Simulation summary

reaction Hf(cyclo[C(CH2)CHCHCHCH])* → Hf* + cyclo[C(CH2)CHCHCHCH]* on Si-terminated HfSi(210) (axes b < c < a) by rev-vdW-DF2 (remark: this method puts whole depositions too far uphill) => reaction energy for separately adsorbed reactants and products 1.70 eV
SiH₃CH₃(a) → SiH₂CH₃(a) + H(a) on Si-terminated CoSi₂(111) predosed to a coverage of 5.4 Co atoms/nm², 1.12 nm² cell by rev-vdW-DF2 (remark: not checked against measurements; an adsorbed state may be short-lived; it may split as it lands) => reaction energy for separately adsorbed reactants and products -0.75 eV
decomposition of surface-bound CH₃CH₂OH to surface-bound CH₃CHOH and H on Mo(110) with 10.7 coadsorbed O atoms per nm², 1.12 nm² cell by rev-vdW-DF2 (remark: not checked against measurements; the layer rearranges into a lower form than its reference; the layer has a lower arrangement that the search missed) => reaction energy for separately adsorbed reactants and products 0.12 eV
the reaction HCHO* → HCO* + H* on Ru(0001) precovered with 1.3 hfac per nm², 1.59 nm² cell, hfac: hexafluoroacetylacetonate by rev-vdW-DF2 (remark: not checked against measurements) => reaction energy for separately adsorbed reactants and products -0.37 eV